DFT-r2SCAN gives hexagonal GaPtY (space group P-62m) a ΔHf of -1.2 eV/atom. DFT-PBE predicts that cubic PbSnSr₂O₆ (space group Fm-3m) has a ΔHf of -1.9 eV/atom. DFT-PBE gives rhombohedral Ga₂In₂SbAs₃ (space group R3m) a ΔHf of -0.2 eV/atom. r2SCAN+SOC gives cubic AgPdNa₂F₆ (space group Fm-3m) (remark: doubtful: it includes the strain energy of another functional's geometry) a ΔHf of -1.9 eV/atom. PBE+U gives AgAuCrO3 (space group C2/c) a ΔHf of -1.1 eV/atom. DFT-PBE gives hexagonal Al₃Nb₂Hf₃ (space group P6₃/mcm) (remark: doubtful: it includes the strain energy of another functional's geometry) a ΔHf of -0.3 eV/atom. PBE+D3(BJ) gives monoclinic Mo₂W₂SSe₇ (space group Pm) a ΔHf of -0.7 eV/atom. DFT-PBEsol gives rock salt mercury(II) telluride (space group Fm-3m) a ΔHf of -0.1 eV/atom. Experimentally, HgTe (F-43m) has a formation enthalpy of -33.9 kJ/mol, or -0.176 eV/atom (298 K).